rev-vdW-DF2//r2SCAN+rVV10 gives the reaction H2O(g) → O(surface) + H2(g) on RuAl (110) surface, bare before adsorption, with 1.0 × 10¹⁴ O atoms/cm² adsorbed (1.00 nm² surface cell) (remark: r2SCAN+rVV10 missed its lab check; r2SCAN+rVV10's magnetism here may be an artefact) an average ΔE of reaction over the coverage range from zero to the present coverage of -0.72 eV.
HSE06 on r2SCAN geometries gives SiGe (F-43m) with P on 3.7% of the Ge sites (8.7×10²⁰ cm⁻³) (ordered alloy, periodic array of neutral dopants, at the undoped r2SCAN lattice, no spin-orbit coupling) (remark: not checked against measurements) a ratio of free-electron concentration to dopant concentration of 1 and a calculated Eg (undoped host) of 1.100 eV.
ωB97M-V//ωB97X-D3(BJ) predicts that gaseous WBr3⁺ (triplet, cation of: tungsten tribromide) (remark: the singlet is spin-contaminated, so the true gap may differ much; a ground state's spin is unsure) has a singlet–triplet electronic energy gap (ES − ET) of 0.05 eV.
transition-state theory on ωB97M-V//r2SCAN+rVV10 gives the reaction Mo(CO)6 → Mo(CO)5* + CO at a full inhibitor layer of acetylacetone (enol) (bound by Hacac + OH* → C5H7O2* + H2O; 3.6 per nm²), less one molecule per cell, on amorphous Al2O3 with 7.2 OH per nm² (1.11 nm² cell, gas at 10 Pa) (remark: not checked against measurements; one patch of a glass that a learned potential made; the slab has a lower form; with estimated vibrations) a common logarithm of the forward reaction rate coefficient (per second, from the adsorbed state) at 250 °C of -1.2.
r2SCAN with a full core hole predicts that an O atom (neighbours Ga at 1.88 Å (which has 4 O), Zn at 2.06 Å (6 O), Ga at 2.15 Å (5 O), In at 2.18 Å (5 O)) in InGaZnO4 in the amorphous state (no defects, quench #7, broadening = 1 eV, energy calibrated to expt. ZnO peak) (remark: such values missed their lab check; a learned potential made the glass) has a rising-edge energy at 0.25 Mb in the O K-edge absorption spectrum of 531.99 eV, an O K-edge absorption centroid position in the 528–548 eV window of 538.72 eV, an energy of the 1st of 3 peaks in the oxygen K-edge X-ray absorption spectrum of 533.7 eV, an O K-edge XAS peak position (peak 2 of 3) of 537.1 eV and an energy of the 3rd of 3 absorption maxima at the oxygen K edge of 539.4 eV.
RPBE//r2SCAN+rVV10 gives the etch step (*NH)(*O)2SiF + H(g) → (*O)2SiHF + *NH• (H• breaking the Si-N back bond, from the Si side; NH in place of one of the site's O neighbours) on hydroxylated (101) surface of α-cristobalite SiO2 with 4.9 single silanol groups nm⁻² (1.63 nm² surface cell) (remark: r2SCAN+rVV10 missed its lab check on barriers; semilocal DFT tends to lower or remove radicals' barriers; the product is barely a minimum; the saddle may be that of another motion) an energy barrier for the back reaction of 0.03 eV.
optB88-vdW//rev-vdW-DF2 gives the reaction SiH2N(C(CH3)(NCH(CH3)2))(CH(CH3)2)* → SiHN(C(CH3)(NCH(CH3)2))(CH(CH3)2)* + H* on Ni-terminated δ-Ni2Si(100) (axes b < a < c) (remark: not checked against measurements) an energy change of the surface reaction, each species adsorbed on its own of 0.17 eV.
BEEF-vdW on rev-vdW-DF2 geometries predicts that an ordered monolayer of the phosphonic acid C11H25O4P (R-PO(OH)2 → RPO3H* + ½ H2, R = 11-hydroxyundecyl) on bare (110)-oriented tungsten surface (molecular coverage 4.04 nm⁻², 2 per periodic cell) (remark: not checked against measurements) has a reaction energy per molecule relative to the uncoated surface and gas-phase molecules (negative = favorable) of -3.01 eV and a work function of the unfunctionalized surface of 5.07 eV.
DFT (r2SCAN) predicts that ZrPtSi [Pnma] (r2SCAN structure, axes b < a < c) has an areal ballistic conductance for transport normal to the (001) plane of 0.0516 ×10¹⁵ S/m², an areal ballistic conductance for transport normal to the (100) plane of 0.0452 ×10¹⁵ S/m², an areal ballistic conductance for transport normal to the (010) plane of 0.0656 ×10¹⁵ S/m², an areal ballistic conductance for transport normal to the (110) plane of 0.0625 ×10¹⁵ S/m², an areal ballistic conductance for transport normal to the (101) plane of 0.0490 ×10¹⁵ S/m² and an areal ballistic conductance for transport normal to the (011) plane of 0.0628 ×10¹⁵ S/m².
rev-vdW-DF2 gives an adlayer of atomic C on Rh(211) (1.07 nm² cell) (remark: the surface itself rearranges) an integral formation energy per adsorbate at 5.6 nm⁻², CH4(g)/H2(g) references of 1.32 eV, an integral formation energy per adsorbate at 7.5 nm⁻², CH4(g)/H2(g) references of 1.40 eV, an integral formation energy per adsorbate at 9.4 nm⁻², CH4(g)/H2(g) references of 1.45 eV, an integral formation energy per adsorbate at 11.2 nm⁻², CH4(g)/H2(g) references of 1.55 eV and an integral formation energy per adsorbate at 13.1 nm⁻², CH4(g)/H2(g) references of 1.74 eV.
optB88-vdW//rev-vdW-DF2 gives NH2NH adsorbed on the Mo(110) surface at an ethylbenzene precoverage of 1.7 nm⁻² (1.75 nm² cell, PhEt: ethylbenzene) (remark: the same calculation in rev-vdW-DF2 missed its lab check on clean surfaces; the search may have missed a lower arrangement of the layer; the clean surface's cell may differ in width) a change in adsorption energy relative to the clean surface (positive = weaker binding) of 0.24 eV.
optB88-vdW//rev-vdW-DF2 gives O adlayer on the Si-terminated TaSi2(10-12) surface (surface cell area 1.53 nm²) (remark: not checked against measurements; the surface itself rearranges) a mean energy of formation per adsorbate from O2(g) at 13.8 per nm² of -3.94 eV and a mean energy of formation per adsorbate from O2(g) at 15.7 per nm² of -3.89 eV.
LC-ωPBE-D3(BJ)/SMD//B3LYP-D4 predicts that the aqueous cleavage of the Si-Si bond of Si(OH)F-Si on an edge of a ten-atom cage cut from silicon and capped with H, as on a (100) face (a cluster model of silicon) by HF (3 further explicit waters, etchant at 1 mol/L, associative path) (remark: this method missed its lab check; in ωB97M-V/SMD it lies below a neighboring minimum, so is no barrier from that side) has a ΔG‡ of TS3 (step with 2 H transfers) with respect to the separated reactants at 25 °C of 57.7 kJ/mol.
r2SCAN-D4//PBE0-D3(BJ) predicts that the gas-phase reaction Sb(NEtMe)3 + H2O → Sb(NEtMe)2(OH) + HNEtMe (remark: not checked against measurements; the barrier from the reactants' complex may be much higher) has a single-step enthalpy barrier at 298 K from separated reactants of 8.0 kJ/mol.
transition-state theory on HSE06-D3(BJ)//r2SCAN+rVV10 predicts that the reaction SiH2CH3* → SiH2* + CH3* (decomposition of an adsorbed fragment; the group's CH3 moves to a surface Ge atom that is two bonds from its site, and its Si atom bonds to a surface Ge atom that is two bonds from its site) at the two atoms of one dimer (Ge-SiH2CH3 and Ge-H) on Ge-terminated Si(001)-(2×1), clean apart from the reaction site, with Ge as the top atomic layer (2.36 nm² surface cell) (remark: r2SCAN+rVV10 missed its lab check on barriers; a state with two lone dangling bonds may have a lower, spin-polarized form; a structure isn't fully relaxed) has a lg(k/s⁻¹) at 400 °C of -0.8, a lg(k/s⁻¹) at 600 °C of 2.1, a lg(k/s⁻¹) at 800 °C of 3.9 and a lg(k/s⁻¹) at 1000 °C of 5.2.
PBEsol on HSE06 geometries predicts that the point defect C_O in hafnium dioxide [Pca2_1] (charge +1, spin 1/2, on the O site with 4 Hf at a mean 2.18 Å, about C1 symmetry, nucleus: O with 4 Hf at 2.14 to 2.22 Å, 2.78 Å from the atom with the most spin) (remark: the electron may be partly the host's own) has a ¹⁷O Fermi contact term of -6.90 MHz, an anisotropic ¹⁷O hyperfine coupling constant b (A∥ = a + 2b) of -2.97 MHz, a ¹⁷O CQ of -1.19 MHz and an integrated spin magnetization in the atom's Voronoi volume of 0.020 electrons.
scalar-relativistic PBE0 predicts that the He–Os pair (neutral atoms, isolated) (lowest electronic state found, relative to the separated-atom limit) (remark: not checked against measurements; lacks spin-orbit coupling, which matters here) has a pair potential V(r) at r = 0.6 Å of 141.2 eV, a pair potential V(r) at r = 0.7 Å of 81.86 eV, a pair potential V(r) at r = 0.8 Å of 48.71 eV, a pair potential V(r) at r = 0.9 Å of 29.23 eV, a pair potential V(r) at r = 1 Å of 17.49 eV and a pair potential V(r) at r = 1.1 Å of 10.42 eV.
DFT-PBEsol predicts that the Co monomer on Cu(100) with a quarter of the first-layer atoms replaced by Mn (remark: the added element's arrangement is assumed) has a shortest interatomic distance to Mn at the equilibrium adsorption site (lowest in energy) of 2.22 Å, a Δz from the clean surface's topmost atom, at the most stable binding site of 1.32 Å, a net Bader charge at the lowest-energy adsorption site of -0.06 e and a magnitude of the Hirshfeld atomic spin population N↑ − N↓ of the adatom at the minimum-energy site of 1.81 Bohr magnetons.
ωB97X-D3(BJ) predicts that the reactant complex of the gas-phase reaction HfCpCl3 + HOSiH2OSiH2OH → Hf(OSiH2OSiH2OH)CpCl2 + HCl (singlet; second reactant: a molecular model of a pair of neighbouring silanols; surface modeled: silica) has a Hf-Cl internuclear distance for the bond broken in going from reactants to products of 2.51 Å, a Hf–Cl Mayer BO (bond cleaved in the reaction) of 0.84, a H-O internuclear distance for the bond broken in going from reactants to products of 0.97 Å, a H–O Mayer BO (bond cleaved in the reaction) of 0.87, a Hf–O distance (bond formed in the reaction) of 2.37 Å and a MBO of the Hf–O bond that forms in the reaction of 0.35.
LAK on r2SCAN geometries predicts that a Ga atom (bonded to 4 O at 1.79 to 1.87 Å) in amorphous InGaZnO_x (In/Ga/Zn molar ratio 3/1/1) (melt-quench model no. 4, without defects) (remark: such values missed their lab check; a learned potential made the glass) has a ⁷¹Ga quadrupole coupling constant (C_Q) of -17.9 MHz.
RPBE ΔSCF on r2SCAN+rVV10 geometries predicts that a C atom (in CH3Al; bonded to 3 H and Al) of reacted AlMe2Cl (split into CH3Al (on Ru), CH3 (on Ru) and Cl (on Ru)) on bare Ru(0001) (coverage 0.99 per nm²) (remark: not checked against measurements; other products may be lower) has a C 1s binding energy shift relative to C bonded to 3 H and Al in gas-phase AlMe2Cl, with the work function of the adsorbate-free surface added of -1.51 eV.
PBE0-D3(BJ)//ωB97X-D3(BJ) predicts that the gas-phase ion-pair process e⁻ + SnCl2(OH) → SnCl2⁺ + OH⁻ + e⁻ (remark: not checked against measurements) has a thermodynamic threshold (T = 0 K) of 10.09 eV.
HSE06-D3(BJ)//r2SCAN+rVV10 predicts that the reaction SiH3CH3(g) + H* → SiH2CH3* + H2(g) (exchange with a surface group; the two bonds swap partners) at a surface Si atom on 2×1-reconstructed silicon (001) surface passivated with hydrogen (2.36 nm² supercell) (remark: its k-points omit Γ, so the gap may be too wide) has a lowest unoccupied orbital energy of the slab on the vacuum scale after the step, once any gaseous product has left of -3.15 eV.
B2GP-PLYP-D3(BJ)//ωB97X-D3(BJ) predicts that gaseous ZrMe3⁻ (singlet, anion of: trimethylzirconium) has an E(triplet) − E(singlet) of 0.48 eV.